DFT results

W(110)-(2×1) with 0.5 ML of O in threefold hollow sites, surface W atom (bonded to 2 O and 10 W, and to O and Ru of the adsorbate; 1.0 Å below the adsorbate-free surface's top heavy atom; W-O 2.07 to 2.08 Å, W-W 2.66 to 3.57 Å, W-adsorbate O 2.15 Å, W-adsorbate Ru 2.54 Å) beside reacted RuO4 (split into O2Ru (on W) and 2 × O (on W)), adsorption density 0.88 nm⁻² by r2SCAN on r2SCAN+rVV10 geometries (remark: other products may be lower) -> Bader charge of W (ground state) 0.97 e, Bader charge of W (with the core hole, counting its charge) 0.43 e
tantalum diboride (P6/mmm), W dopant on a Ta site (W_Ta) by DFT-r2SCAN -> Bader charge of W 1.04 e, magnetic moment of W 0 μB, relaxation volume -0.5 Å³, shortest W-B distance 2.34 Å
AlN(101̄0) with coadsorbed NH₂ and H, one on each first-layer Al and N atom, respectively, W atom (in F5W; bonded to 5 F, and to 2 N of the surface) of reacted WF6 (split into F5H2NW (with NH2 from the slab, on N) and F (on Al)), adsorption density 1.08 nm⁻² by r2SCAN on r2SCAN+rVV10 geometries (remark: other products may be lower) -> Bader charge of W (ground state) 3.19 e
orthorhombic Hf₀.₅Zr₀.₅O₂ sandwiched between W(001) electrodes with 6.0 additional O atoms/nm², W atom (bonded to 1 O at 1.95 Å, 1 N at 2.08 Å and 6 W at 2.72 to 3.32 Å; bonded to the added N; in the electrode's outer plane that the polarization points away from) at N on O's site (1.3 Å outside the electrode's outer plane that the polarization points away from) in a stack by DFT-r2SCAN (remark: one small model of the interface; the stack has a lower, rebuilt form) -> Bader charge of W (ground state) 0.91 e